First-principles data

Q: What does PET-OMAD-S (machine-learned potential) give for the (100) face of indium gallium nitride In₂GaN₃ (space group Cmc2₁) (15.6 Å film)?
A: The specific surface energy is 1.5 J/m².

Task: estimate the DFT-PBE result for the (11-20) surface of TaSiC2 (space group R3m) (6.4 Å film).
Answer: specific surface energy 1.8 J/m²

Q: What does MACE-MPA-0 (machine-learned potential) give for the CsCl-type CoAl(110) surface (12.1 Å film)?
A: The specific surface energy is 2.1 J/m².

Task: estimate the PET-MAD-S 1.6 (machine-learned potential) result for the φ-AgIn₂(101) surface (8.7 Å film).
Answer: specific surface energy 0.6 J/m²

Q: What does MACE-MPA-0 (machine-learned potential) give for the ordered Mg₀.₅Zn₀.₅O(112̄0) surface (space group R3̄m) (8.9 Å film)?
A: The specific surface energy is 1.7 J/m².

Experiment gives In (I4/mmm) a mean surface energy of 0.63 J/m² (generally measured just below melting point).
Task: estimate the DFT-r2SCAN result for the body-centered tetragonal In(100) surface (7.7 Å film).
Answer: specific surface energy 0.4 J/m²

Task: estimate the PET-MAD-S 1.6 (machine-learned potential) result for the PtPdGeSi(100) surface (space group Pmn2₁) (5.4 Å film).
Answer: specific surface energy 1.4 J/m²

Task: estimate the EAM (force field) result for the ordered W₀.₅Mo₀.₅(001) surface (space group Imma) (8.9 Å film).
Answer: specific surface energy 2.4 J/m²

Task: estimate the DFT-PBE result for the δ-AuSn(101̄0) surface (15.3 Å film).
Answer: specific surface energy 0.5 J/m²

Task: estimate the DFT-PBEsol result for the (010) surface of Au2O3 (space group Fdd2) (12.8 Å film).
Answer: specific surface energy 1.3 J/m²

Q: What does DFT-PBEsol give for the (110) surface of SiTe2 (space group I-42d) (15.5 Å film)?
A: The specific surface energy is 0.5 J/m².

Task: estimate the DFT-PBE result for the (010) face of aluminum tantalum oxide AlTaO₄ (space group C2/c) (5.0 Å film) (remark: doubtful: it includes the strain energy of another functional's geometry).
Answer: specific surface energy 1.4 J/m²

Task: estimate the DFT (LDA) result for the ordered ZnS₀.₅Se₀.₅(112̄0) surface (space group P3m1) (3.9 Å film) (remark: doubtful: it includes the strain energy of another functional's geometry).
Answer: specific surface energy 0.4 J/m²

Q: What does DFT-PBEsol give for the (110) face of RhPt intermetallic (space group P4/mmm) (3.8 Å film)?
A: The specific surface energy is 2.5 J/m².

Q: What does PET-OMat-S (machine-learned potential) give for the (001) surface of rock-salt ScSb (space group Fm-3m) (11.8 Å film)?
A: The specific surface energy is 0.5 J/m².

Q: What does PET-MAD-S 1.6 (machine-learned potential) give for the (010) surface of Zn2Al3 (space group Immm) (21.3 Å film)?
A: The specific surface energy is 1.1 J/m².

Q: What does vdW-DF-cx give for the (10-10) surface of MgZnSe2 (space group P63mc) (3.5 Å film) (remark: doubtful: it includes the strain energy of another functional's geometry)?
A: The specific surface energy is 0.5 J/m².

Q: What does DFT-PBE give for the (100) surface of rutile VO2 (space group P42/mnm) (11.4 Å film) (remark: doubtful: it includes the strain energy of another functional's geometry)?
A: The specific surface energy is 0.6 J/m².

Task: estimate the SevenNet-0 (machine-learned potential) result for the (112̄0) face of hafnium molybdenum nitride HfMoN₂ (space group P6̄m2) (9.0 Å film).
Answer: specific surface energy 0.5 J/m²

Task: estimate the r²SCAN+rVV10 result for the tetragonal HfO₂(100) surface (9.0 Å film) (remark: doubtful: it includes the strain energy of another functional's geometry).
Answer: specific surface energy 2.0 J/m²

Q: What does DFT-PBE give for the (110) surface of NaC (space group I41/acd) (11.8 Å film) (remark: doubtful: it includes the strain energy of another functional's geometry)?
A: The specific surface energy is 0.4 J/m².

Q: What does DFT-PBEsol give for the (110) surface of TiTaGe2Si2 (space group F222) (8.4 Å film)?
A: The specific surface energy is 2.3 J/m².

Q: What does DFT-PBEsol give for the (11-20) surface of HgZnSe2 (space group R3m) (6.2 Å film)?
A: The specific surface energy is 0.3 J/m².

Task: estimate the DFT-r2SCAN result for the (112̄0) face of molybdenum nitride MoN (space group P6₃/mmc) (7.1 Å film).
Answer: specific surface energy 2.6 J/m²

Q: What does PET-OMat-S (machine-learned potential) give for the ordered Sn₀.₅Si₀.₅O₂(100) surface (space group P4̄2₁m) (8.9 Å film)?
A: The specific surface energy is 0.7 J/m².

Task: estimate the PBE+D3 result for the GaAlNP(010) surface (space group Cm) (7.0 Å film) (remark: doubtful: it includes the strain energy of another functional's geometry).
Answer: specific surface energy 1.0 J/m²

Task: estimate the DFT-r2SCAN result for the (100) face of protactinium antimonide PaSb₂ (space group P4/nmm) (10.7 Å film).
Answer: specific surface energy 1.1 J/m²

Q: What does SevenNet-l3i5 (machine-learned potential) give for the ordered Sn₀.₅Ge₀.₅Te(112̄0) surface (space group R3m) (10.7 Å film)?
A: The specific surface energy is 0.3 J/m².

Q: What does MACE-MPA-0 (machine-learned potential) give for the (010) face of titanium vanadium oxide TiVO₄ (space group Cmmm) (6.6 Å film)?
A: The specific surface energy is 0.3 J/m².

Task: estimate the PET-OMat-S (machine-learned potential) result for the ordered Hf₀.₅Ti₀.₅GeSi(110) surface (space group F222) (10.9 Å film).
Answer: specific surface energy 1.7 J/m²

Task: estimate the DFT-r2SCAN result for the (110) face of ScHfCu₂ intermetallic (space group P4/mmm) (6.8 Å film).
Answer: specific surface energy 1.7 J/m²

Task: estimate the DFT-PBEsol result for the half-Heusler TaFeSb(110) surface (6.2 Å film).
Answer: specific surface energy 2.3 J/m²